First-principles data

Sr₃Tl (P4/mmm, No. 123)
functional: DFT-LDA
remark: doubtful: it relaxed to a cell whose proportions differ from the given one's by over 8%
lowest q = 0 optical phonon frequency ν_opt (minus sign if imaginary): 53.91 1/cm

LaMgAl4 (F-43m)
functional: r2SCAN meta-GGA
lowest q = 0 optical phonon frequency ν_opt (minus sign if imaginary): 123.0 1/cm